We ran HSE06 hybrid DFT on an O vacancy holding one H (charge 0; as H on metal; the missing O was bonded to 3 In and 1 Ga; nearest metals Ga at 1.7 Å, In at 2.0 Å, In at 2.3 Å, In at 2.5 Å and Ga at 3.4 Å) in InGaZnO4 (amorphous) (remark: not checked against measurements; a learned potential made the glass) and found that its energy measured from the midpoint of the two neighbouring charge states' energies (never thermodynamically stable if positive) is 1.47 eV.